With DFT-r2SCAN, we obtain for an O atom (neighbours Ga at 1.91 Å (which has 5 O), Zn at 2.01 Å (5 O), In at 2.08 Å (4 O); 2.61 Å from the defect) at an O vacancy (charge 0; the missing O was bonded to 2 In, 1 Ga and 1 Zn; nearest metals In at 1.8 Å, Zn at 1.9 Å, Ga at 2.2 Å, In at 2.7 Å and Zn at 3.2 Å) in non-crystalline InGaZnO₄ (remark: such values missed their lab check; a learned potential made the glass) a ¹⁷O quadrupolar coupling constant C_Q of 4.59 MHz and an asymmetry parameter η of the electric field gradient tensor of 0.59.